First-principles data

Q: What does HSE06 on r²SCAN geometries give for an In atom (bonded to 5 O at 2.06 to 2.19 Å) in amorphous phase of In-Ga-Zn-O with 10:1:1 cation stoichiometry (sample 7, generated by quenching, no defect introduced) (remark: such values missed their lab check, which had only other elements; a learned potential made the glass)?
A: The ¹¹⁵In quadrupole coupling C_Q (eQV_zz/h) is 185 MHz.

Q: What does r²SCAN give for an In atom (bonded to 6 O; to 5 O without the defect; 3.61 Å from the defect) at interstitial H (charge +1; as a hydroxyl; nearest metals In at 2.6 Å, In at 2.7 Å, In at 2.8 Å, In at 2.9 Å and In at 2.9 Å) in amorphous-phase In2O3 (remark: such values missed their lab check, which had only other elements; a learned potential made the glass)?
A: The ¹¹⁵In quadrupole coupling C_Q (eQV_zz/h) is 267 MHz and the electric field gradient asymmetry parameter is 0.60.